DFT results

Calculations on interstitial H in NiSi [Pnma] (most stable site, H taken from H2 gas) with RPBE on rescaled r2SCAN geometries (remark: not checked against measurements) yield a solution energy (without zero-point energy) of 1.10 eV and a solution energy (with zero-point energy from r2SCAN) of 1.13 eV. With RPBE//r2SCAN+rVV10, we obtain for the reaction O(surface) + Cl2(g) → 2 Cl(surface) + 1/2 O2(g) on initially bare bixbyite-type In$_2$O$_3$(111) after O → 2 Cl exchange at 1.7 O sites per nm² (cell area 1.78 nm²) (remark: not checked against measurements) a mean reaction energy (from zero up to this coverage) of -1.56 eV. Calculations on the reaction C=C + H2O → C(OH)-CH of one molecule with one C=C bond in amorphous hydrogenated carbon (a-C:H) containing 36 at.% hydrogen (C$_{96}$H$_{54}$ model) (at one 1.37 Å bond picked for a low product, with the attacked C bonded to 1 H and 2 C, and the double bond's other C to 3 C at angles of 108° and 127° to the bond) with transition-state theory on r2SCAN+rVV10 (remark: not checked against measurements; the glass is a bond-switching model; no tunnelling or back reaction) yield a log10 of the prefactor in s⁻¹ (including the zero-point term, 900 °C) of 9.3. With RPBE + dilute-defect thermodynamics with r2SCAN vibrations, we obtain for the point defect $\mathrm{v_{Os}}$ in Os$_2$Al$_3$ intermetallic [I4/mmm] (remark: the same calculation in r2SCAN missed its lab check on diffusion in compounds; uses lower magnetic states in which it wasn't relaxed) a log10 of the equilibrium concentration per lattice site at 400 °C (stoichiometric crystal) of -12.3, a log10 of the equilibrium concentration per lattice site at 400 °C (0.2 at.% excess Al) of -7.6 and a log10 of the equilibrium concentration per lattice site at 400 °C (0.2 at.% excess Os) of -16.9. With transition-state theory on r2SCAN+rVV10, we obtain for the reaction HfCp(NMe2)3 → C11H22HfN3* + H* (by C-H scission; HfCp(NMe2)3 = (cyclopentadienyl)tris(dimethylamido)hafnium) at a full inhibitor layer of butylphosphonic acid (bound by BuPO3H2 → PC4H10O3* + ½ H2; 5.4 per nm²), less one molecule per cell, on clean (110) surface of tungsten (cell footprint 1.48 nm², gas pressure set to 10 Pa) (remark: not checked against measurements; from a constrained structure, not a true saddle; the reference layer relaxed to a lower form; with estimated vibrations) a log10 of the prefactor of the reaction from the adsorbed state in s⁻¹ (250 °C) of 8.2 and a log10 of the rate constant of the reaction from the adsorbed state in s⁻¹ (250 °C) of -45.7. With HSE06 on r2SCAN geometries, we obtain for B substituting for C at the Si-core basal-plane 30° Shockley partial in SiC (silicon carbide) [P6$_3$mc] (4H polytype, Burgers vector 1/3⟨1-100⟩, line along ⟨11-20⟩, glide plane (0001), core structure: glide set, with its core atoms paired along the line, one defect per 12.3 Å of line) (remark: not checked against measurements) a most stable charge state (at the core, Fermi level at mid-gap) of -1 e, a most stable charge state (in the bulk, Fermi level at mid-gap) of -1 e, a transition level above the bulk valence band (+1/-1, at the core) of 1.32 eV, a transition level above the bulk valence band (+1/0, in the bulk) of 0.01 eV and a transition level above the bulk valence band (0/-1, in the bulk) of 0.59 eV. With r2SCAN+rVV10, we obtain for the point defect $\mathrm{Cu_{Cd}}$ in hexagonal cadmium selenide a Bader charge of the Cu atom (defect charge -1) of 0.43 e. With rev-vdW-DF2//r2SCAN+rVV10, we obtain for F/Cu(111) with 4.6 F atoms nm⁻² adsorbed on the originally clean surface (cell area 0.66 nm²) (remark: r2SCAN+rVV10 missed its lab check on level shifts) a work function of 5.79 eV and a change in work function from the unmodified surface of 0.73 eV.